Task: estimate the r2SCAN result for LaY2Pd9 (R-3m).
Answer: field gradient Vzz (La) 12.5 ×10²¹ V/m², field gradient's asymmetry (La) 0.00, quadrupole coupling size (La) 62.4 MHz, highest NQR line (La) 13.4 MHz, field gradient Vzz (Y) 2.13 ×10²¹ V/m² and field gradient's asymmetry (Y) 0.00

Task: estimate the r2SCAN+rVV10 result for monoclinic Lu(OH)2Cl (No. 11).
Answer: elastic constant (C44) 29.7 GPa, elastic constant (C55) 23.0 GPa, elastic constant (C66) 57.3 GPa, elastic constant (C15) -16.4 GPa, elastic constant (C25) 9.3 GPa and elastic constant (C35) -3.7 GPa

Q: What does r2SCAN give for monoclinic KClO3 (No. 11)?
A: The elastic constant (C11) is 36.5 GPa, the elastic constant (C12) is 20.9 GPa, the elastic constant (C13) is 10.3 GPa, the elastic constant (C22) is 40.4 GPa, the elastic constant (C23) is 6.7 GPa and the elastic constant (C33) is 32.6 GPa.

Q: What does HSE06 give for orthorhombic CsGd2Ag3Se5 (No. 63)?
A: The computed band gap is 2.11 eV.

Q: What does r2SCAN give for tetragonal LaAg2Zn2 (No. 139)?
A: The resistivity times mean free path along worst axis is 17.1 ×10⁻¹⁶ Ω m².

Task: estimate the r2SCAN result for tetragonal Ti2CrPd (No. 123).
Answer: magnetic moment 0.08 μB per atom

Task: estimate the r2SCAN+rVV10 result for tetragonal CeOAt (No. 129).
Answer: computed band gap 0.78 eV

Q: What does r2SCAN give for triclinic KLiS2O7 (No. 2)?
A: The nearest neighbours (S–O) is 1.43 Å, the nearest neighbours (Li–O) is 2.00 Å and the nearest neighbours (K–O) is 2.76 Å.

Q: What does r2SCAN give for monoclinic Pd5Ge (No. 12)?
A: The interband ε2 (3 eV) is 11 and the interband ε2 (5 eV) is 5.8.

Q: What does r2SCAN give for hcp Pd (P63/mmc)?
A: The mean interband ε2 from 800 to 2500 nm is 41.

Q: What does r2SCAN give for tetragonal Sr2IrZn3Ge4 (No. 115)?
A: The wavelength (dip in reflectance) is 550 nm and the reflectance (dip in reflectance) is 45 %.

Q: What does r2SCAN give for monoclinic La2AuC2 (No. 15)?
A: The nearest neighbours (C–C) is 1.32 Å, the nearest neighbours (La–C) is 2.50 Å and the nearest neighbours (La–Au) is 3.16 Å.

Q: What does r2SCAN give for La6MoO12 (R-3)?
A: The electrons per atom (filled shells, La 5d) is 1.1, the band centre from the valence band top (filled shells, La 5d) is -1.83 eV, the electrons per atom (filled shells, La 4f) is 0.2, the band centre from the valence band top (filled shells, La 4f) is -0.88 eV, the electrons per atom (filled shells, Mo 4d) is 3.3 and the band centre from the valence band top (filled shells, Mo 4d) is -3.91 eV.

Task: estimate the r2SCAN+rVV10 result for orthorhombic PdSe2 (No. 64).
Answer: resistivity times mean free path along worst axis 53.7 ×10⁻¹⁶ Ω m²

Task: estimate the r2SCAN result for monoclinic SrPdO(PO4) (No. 15).
Answer: reflectance (450 nm) 22 %, reflectance (550 nm) 21 %, reflectance (633 nm) 12 % and reflectance (650 nm) 12 %

Task: estimate the r2SCAN result for tetragonal Hf2PdSb3 (No. 115).
Answer: nearest neighbours (Pd–Sb) 2.78 Å and nearest neighbours (Hf–Sb) 2.96 Å

Task: estimate the r2SCAN result for La2Ni3Rh (R-3m) (remark: metallic, and in good metals electrons carry most of the heat).
Answer: bulk over shear modulus 4.01, longitudinal sound speed 4.16 km/s, transverse sound speed 1.80 km/s, mean sound speed 2.03 km/s, Debye temperature 236 K and minimum lattice thermal conductivity 0.66 W/(m K)

Q: What does r2SCAN+rVV10 give for tetragonal Ni5GeTe2 (No. 139)?
A: The states at Fermi level with spin-orbit coupling is 0.51 per eV per atom.

Task: estimate the r2SCAN+rVV10 result for monoclinic Cs3Nb2S11 (No. 14).
Answer: elastic constant (C46) -1.6 GPa

Q: What does r2SCAN shifted to the HSE06 gap give for orthorhombic Sr3MgGe2 (No. 72)?
A: The refractive index at 589 nm (along a) is 4.15, the refractive index at 589 nm (along b) is 4.18 and the refractive index at 589 nm (along c) is 4.04.

Q: What does r2SCAN give for orthorhombic AcRh2Si (No. 63)?
A: The interband ε2 (3 eV) is 15 and the interband ε2 (5 eV) is 6.3.

Q: What does r2SCAN give for monoclinic Zr2CuSi2 (No. 12)?
A: The formation energy is -0.81 eV per atom.

Task: estimate the r2SCAN+rVV10 result for monoclinic C12H10Cl2Cu2N2 (No. 14).
Answer: electron effective mass 8.70 electron masses

Task: estimate the r2SCAN result for tetragonal Ti2PdIn (No. 123).
Answer: largest spin moment within a sphere 0.81 μB